| compound | symmetry | method | remark | highest-frequency Γ mode without LO–TO splitting [cm⁻¹] |
|---|---|---|---|---|
| CrRh₂ | I4₁/amd | PET-OMat-S (machine-learned potential) | without LO-TO splitting | 240 |
| Hf₄NiGe₄ | C2/m | DFT-PBEsol | without LO-TO splitting | 298 |
| BiSb₂Te₄ | R-3m | DFT (LDA) | without LO-TO splitting | 139 |
| MoSiC₂ | R3m | PET-MAD-S 1.6 (machine-learned potential) | without LO-TO splitting | 768 |
| Zr₄PtAg | P4/mmm | DFT-PBEsol | without LO-TO splitting | 228 |
| LaZn₃Al | I4mm | DFT-PBEsol | without LO-TO splitting | 300 |
| CdHg2SeTe2 | Cmc21 | PET-MAD-S 1.6 (machine-learned potential) | without LO-TO splitting | 175 |
| ZrTaCSn | P-3m1 | DFT-PBEsol | without LO-TO splitting | 649 |
| Pd₂Ag₅ | C2/c | EAM (force field) | without LO-TO splitting | 182 |
| HfSn₂S₃Se₃ | R3 | PET-MAD-S 1.6+D3(BJ) (machine-learned potential) | without LO-TO splitting | 322 |
| CoAl2TeO8 | Cmmm | PET-OMat-S (machine-learned potential) | without LO-TO splitting | 792 |
| Ag₈Cu | P-31m | DFT-PBEsol | without LO-TO splitting | 175 |
| Mg2CuInS4 | I-42m | PET-OMat-S (machine-learned potential) | without LO-TO splitting | 342 |
| Y5PdIn4 | P4/mmm | DFT-PBEsol | without LO-TO splitting | 170 |
| VTeI | P2₁/m | rev-vdW-DF2 | without LO-TO splitting | 269 |
| RhCo | I4₁/amd | DFT-r2SCAN | doubtful; without LO-TO splitting | 236 |